Simulation summary

At the r²SCAN+rVV10//rev-vdW-DF2 level, the reaction Mo(C6H6)(CO)3(g) + 3/2 (CH3)2NNH2(g) → Mo(s) + C6H6(g) + 3/2 HN(CH3)2(g) + 3/2 CO2(g) + 3/2 HCN(g) (remark: this method missed its lab check, putting depositions too far uphill) shows an E_elec(products) − E_elec(reactants) of -0.34 eV, a Gibbs reaction energy at 200 °C, all gases at 1 bar each of -2.54 eV, a Gibbs reaction energy at 300 °C, all gases at 1 bar each of -2.96 eV and a Gibbs reaction energy at 400 °C, all gases at 1 bar each of -3.38 eV. At the RPBE//rev-vdW-DF2 level, the process IrH(PF3)4(gas) + 1/2 HCOOH(gas) → Ir(solid) + 4 PF3(gas) + 1/2 HCHO(gas) + 1/2 H2O(gas) (remark: this method missed its lab check, putting depositions too far uphill) shows an E_elec(products) − E_elec(reactants) of 1.84 eV, a Gibbs reaction energy at 200 °C, all gases at 1 bar each of -1.06 eV, a Gibbs reaction energy at 300 °C, all gases at 1 bar each of -1.61 eV and a Gibbs reaction energy at 400 °C, all gases at 1 bar each of -2.15 eV.